{"formula": "amorphous InGaZnO4", "case": "O atom (bonded to 2 In and 2 Zn; 3.32 Å from the defect) at interstitial H (charge +1; as a hydroxyl; nearest metals Ga at 2.4 Å, Ga at 2.5 Å, Zn at 2.7 Å, Ga at 3.0 Å and Ga at 3.1 Å)", "xc": "r2SCAN", "remark": "not checked against measurements; a learned potential made the glass; without the cell's charged background, about 0.2 eV higher per unit of positive charge; with the core hole its sign may differ", "initial-state O 1s core-level shift (CLS) from the mean O binding energy in the defect-free film [eV]": -0.54, "initial-state O 1s core-level shift (CLS) from the same atom's binding energy in the pristine structure [eV]": -0.03}